- amorphous SiO2 film surface with an areal OH density of 4.1/nm², reaction O-H* + Hf(MeCp)2Me(OMe) → O-Hf(MeCp)2Me* + MeOH (Hf(MeCp)2Me(OMe) = methoxo(methyl)bis(methylcyclopentadienyl)hafnium) at a full inhibitor layer of butylphosphonic acid (bound by BuPO3H2 + OH* → PC4H10O3* + H2O; 3.4 per nm²), 1.45 nm² periodic slab model: rev-vdW-DF2//r2SCAN+rVV10 (remark: not checked against measurements; a spectator ligand has slipped on or left its metal; one patch of a glass that a learned potential made; the slab has a lower form) energy change of reaction from isolated reactants to adsorbed products 2.58 eV
- TiF2(a) → TiF(a) + F(a) on the Si-terminated (111) face of TiSi2, Strukturbericht C54: optB88-vdW//rev-vdW-DF2 (remark: this method puts whole depositions too far uphill) reaction energy with each species adsorbed separately 0.03 eV
- hydroxylated m-HfO2(-111) (2.3 terminal OH/nm², 2.3 bridging OH/nm²), reaction SiMe3(NMe2) → SiMe3* + NMe2* (with further changes of bonds; SiMe3(NMe2) = (dimethylamino)trimethylsilane), 1.31 nm² periodic slab model: r2SCAN+rVV10 (remark: not checked against measurements; other bonds change too) energy change of reaction from isolated reactants to adsorbed products -2.60 eV
- reaction AlH(Cp)* → Al(Cp)* + H* on Al/Co-terminated CoAl(110): RPBE//rev-vdW-DF2 (remark: this method puts whole depositions too far uphill) reaction energy with each species adsorbed separately -1.17 eV
- dissociation of adsorbed SiClI into SiI* and Cl* on Si-terminated TaSi2(10-12): RPBE//rev-vdW-DF2 (remark: not checked against measurements) reaction energy with each species adsorbed separately -0.68 eV
- NH2/NH-terminated β-Si3N4(0001) (6.0 NH2/nm², 6.0 NH/nm²), etch step (*N)2SiF2 + MeOH(g) → (*N)SiF2(OCH3) + *NH (MeOH breaking the Si-N back bond; once the site has reacted with 1 HF; the site also has a dative bond to *NH2), lateral cell size: 1.50 nm²: RPBE//r2SCAN+rVV10 (remark: not checked against measurements; other bonds change too) product energy relative to the separated reactants -0.75 eV, net energy change from non-interacting reactants to product at the preferred site among those tested -0.75 eV
- CH3CCH2(ads) → CH2CCH2(ads) + H(ads) on ε-TaN(10-11) (N termination): r2SCAN+rVV10//rev-vdW-DF2 (remark: not checked against measurements) reaction energy with each species adsorbed separately -0.88 eV
- decomposition of adsorbed W(CH3)3(CH) to adsorbed W(CH3)3 and adsorbed CH on the W(110) surface: rev-vdW-DF2 (remark: this method puts whole depositions too far uphill) reaction energy with each species adsorbed separately -0.28 eV
- CH3C(C)(CH2)NH2* dissociation to CH3C(CH2)NH2* + C* on β-Mo2N(001) (Mo/N termination): rev-vdW-DF2 (remark: not checked against measurements) reaction energy with each species adsorbed separately -0.51 eV
- clean Ru(0001) surface, reaction SiMe3(NHSiMe3) → C6H18NSi2* + H* (by C-H scission; SiMe3(NHSiMe3) = hexamethyldisilazane), 1.01 nm² periodic slab model: r2SCAN+rVV10 (remark: not checked against measurements) ΔE_rxn (separated reactants → adsorbed products, surface annealed) -2.06 eV
- amorphous Al2O3 film surface with an areal OH density of 7.2/nm², reaction O-H* + SiH3Cl → O-SiH3* + HCl, 1.11 nm² periodic slab model: optB88-vdW//r2SCAN+rVV10 (remark: not checked against measurements; one patch of a glass that a learned potential made; other bonds change too; the slab has a lower form) energy change of reaction from isolated reactants to adsorbed products -0.73 eV, overall reaction energy, separated reactants to separated products -0.45 eV, product desorption energy 0.28 eV
- Si(110) with H termination away from the reaction site, reaction SiH3* + H* → SiH2* + H2(g) (elimination from an adsorbed fragment; the group's H leaves with the other site's H) at two bonded surface atoms (Ge-SiH3 and Ge-H), 1.25 nm² simulation cell: RPBE//r2SCAN+rVV10 (remark: not checked against measurements) reaction energy to infinitely separated products (best site among those sampled) 1.30 eV
- reaction MoHCp(CO)3* + H* → MoH(CO)3* + CpH* on Mo(110): optB88-vdW//rev-vdW-DF2 (remark: this method puts whole depositions too far uphill) reaction energy with each species adsorbed separately 0.58 eV
- the reaction Ti(N(CH3)2)2Cl* + AlH3Cl* → TiH(N(CH3)2)2Cl* + AlH2Cl* on Al-terminated Al3Ti(110): r2SCAN+rVV10//rev-vdW-DF2 (remark: this method puts whole depositions too far uphill) reaction energy with each species adsorbed separately -0.39 eV
- SiClN(C(CH3)(NCH3))(CH3)_ads → SiN(C(CH3)(NCH3))(CH3)_ads + Cl_ads on IrSi(011) (Si termination, b < a < c): RPBE//rev-vdW-DF2 (remark: not checked against measurements) reaction energy with each species adsorbed separately -0.34 eV
- loss of one H atom from adsorbed CCHCHCHC to the Al/Ir-terminated IrAl(110) surface, leaving CCHCHCC* and H*: RPBE//rev-vdW-DF2 (remark: not checked against measurements) reaction energy with each species adsorbed separately 0.85 eV
- loss of one H atom from adsorbed CH3CH to the Al/Sc-terminated Al3Sc(111) surface, leaving CH2CH* and H*: optB88-vdW//rev-vdW-DF2 (remark: not checked against measurements) reaction energy with each species adsorbed separately 0.53 eV
- the reaction RhO(acac)* → RhO* + acac* on Rh(111), acac: acetylacetonate: rev-vdW-DF2 (remark: this method puts whole depositions too far uphill) reaction energy with each species adsorbed separately 0.71 eV
- dissociation of adsorbed CHNH2 into CNH2* and H* on Al-terminated Al3Ta(110): optB88-vdW//rev-vdW-DF2 (remark: not checked against measurements) reaction energy with each species adsorbed separately 0.78 eV
- the reaction AlI* + H* → Al* + HI* on Al-terminated θ-CuAl2(001): RPBE//rev-vdW-DF2 (remark: this method puts whole depositions too far uphill) reaction energy with each species adsorbed separately 1.18 eV
- otherwise clean Si(001)-2×1 with an in-plane strain of −1.5%, reaction SiH2* → SiH* + H* (decomposition of an adsorbed fragment; the group's H moves to a surface Si atom that is bonded to its site) bridging neighbouring atoms of two dimers in one row (Si and Si), 2.29 nm² simulation cell: RPBE//r2SCAN+rVV10 (remark: not checked against measurements; a state with two lone dangling bonds may have a lower, spin-polarized form; its electronic state is in doubt) reaction energy, E(products) − E(reactants) 0.10 eV
- non-crystalline AlN, reaction Al-N + HF → Al-F + H-N of one molecule with one Al-N bond, one typical site with d(Al–N) = 1.99 Å, CN(attacked Al) = 4 N, CN(leaving N) = 4 Al, ∠Al–N–Al = 102°, 103° and 126° to this bond: PBE0-D3(BJ) on r2SCAN+rVV10 geometries (remark: the same calculation in r2SCAN+rVV10 missed its lab check on reaction energies; a learned potential made the glass; other bonds change too; the search is unsure in glasses with a metal; the molecule falls apart with no barrier) product-state energy with the free molecule plus empty glass as the zero of energy (negative = more stable) -0.51 eV
- sp²-bonded a-BN, reaction B-N + NH3 → B-NH2 + H-N of one molecule with one B-N bond, one typical bond, r = 1.46 Å, θ(B–N–B) = 106°/128° to it, nearest neighbors of attacked B: 3 N, of leaving N: 3 B: r2SCAN on r2SCAN+rVV10 geometries (remark: the same calculation in r2SCAN+rVV10 missed its lab check on reaction energies; the glass is a bond-switching model; other bonds change too) product-state energy with the free molecule plus empty glass as the zero of energy (negative = more stable) 0.48 eV
- amorphous hydrogenated silicon carbonitride (a-SiCN:H) containing 39 at.% hydrogen (Si36N22C28H54 model), reaction Si-CH3 + HCl → Si-Cl + CH4 of one molecule with one Si-CH3 bond, one representative bond, d(Si–C) = 1.87 Å, attacked Si bound to 1 H + 3 C, leaving C to 3 H + 1 Si, angles to the bond at C = 105°, 113°, 114°: PBE0-D3(BJ) on r2SCAN+rVV10 geometries (remark: the same calculation in r2SCAN+rVV10 missed its lab check on reaction energies; the glass is a bond-switching model) energy of reaction (referenced to the free gas and pristine glass, with the byproduct desorbed to the gas phase, negative when favorable) -1.17 eV